r²SCAN run on AgAuBaGe₂ (100) (I4̄m2), d_slab = 4.6 Å finished: mean distance to the nearest neighbour = 2.696 Å, distance between the film's outermost nuclei = 2.840 Å, shortest distance between two atoms = 2.500 Å
GGA-PBEsol run on RuMgLi₂O₄ (P2/m), neutral vacant ruthenium site, supercell of 32 atoms finished: density of states within about 0.4 eV of the Fermi level = 0.304 states/eV per atom, spin polarisation near the Fermi level = 37.03 %, net spin moment of the cell = 7.922 μB, largest spin moment on one atom = 1.543 μB
HSE run on ScY₃La₂Te₆ (C2/m), yttrium-site bismuth (site 2 of 2), x_Bi = 11.1% finished: density of states within about 0.4 eV of the Fermi level = 0.451 states/eV per atom
GGA-PBEsol run on SrHfB2C2 (P-3m1), (11-20) surface, 7.4 Å film finished: work function = 2.62 eV
r²SCAN run on In₂CrSe₄ (Imma), neutral chromium-on-indium antisite defect (6-fold site), pure-element reservoirs, 28-atom supercell finished: defect formation energy = -0.45 eV
GGA-PBEsol run on V₄C₂Si (Cmcm), neutral vacant silicon site, pure-element reservoirs, 42-atom supercell finished: defect formation energy = 2.15 eV
r²SCAN run on MgMoPt6 (P4/mmm), Cd substituting for Mg, 1 in 4 finished: density of states within about 0.4 eV of the Fermi level = 0.656 states/eV per atom
r²SCAN run on TiNb2Mo3 (Cmm2) finished: density of states within about 0.4 eV of the Fermi level = 0.920 states/eV per atom
GGA-PBEsol run on K2H2SSe (P-1) finished: hole mass (harmonic mean over directions) = 0.880 m_e, median energy of the optical transitions = 7.344 eV
MACE-MPA-0 (machine-learned potential) run on Ni₃MnTe₂Se₂ (Cmm2) finished: shear modulus (Hill average) = 19.40 GPa, Young's modulus (Hill average) = 50.71 GPa, highest zone-centre vibration of the computed cell = 281.6 cm⁻¹, energy of mixing from MnNi3Se4 and MnNi3Te4 in the P-43m structure = 2.623 meV/atom, Poisson's ratio (Hill average) = 0.307, longitudinal speed of sound in a polycrystal = 3.313 km/s
r²SCAN run on ε-Ni₃N, nickel-site magnesium, substitution level 1/18 finished: substitution energy = -0.60 eV
r²SCAN run on MnWVTi (F4̄3m), manganese-site lithium, substitution level 1/8 finished: lattice constant a = 6.046 Å, mean distance from the doped site to its 8 nearest neighbours = 2.650 Å, change in volume per atom = 0.544 %